Computed values

monoclinic SeS₂ in C2, #5 by PBE+D3(BJ) -> average distance between Se and its 2 nearest neighbours 2.269 angstrom, average distance between S and its 2 nearest neighbours 2.168 angstrom
orthorhombic SiSeS in I2₁2₁2₁, #24 by PBE -> average distance between Se and its 2 nearest neighbours 2.302 angstrom
monoclinic Al₂GaInSe₂S₄ in Pm, #6 by PBEsol -> average distance between Se and its 2 nearest neighbours 2.369 angstrom, average distance between S and its 2 nearest neighbours 2.353 angstrom
triclinic TeSe₅ in P1, #1 by LDA -> average distance between Se and its 2 nearest neighbours 2.500 angstrom